r²SCAN run on W3Y2Si4 [P21/c, no. 14] finished: calculated VBM–CBM gap = 0.0 eV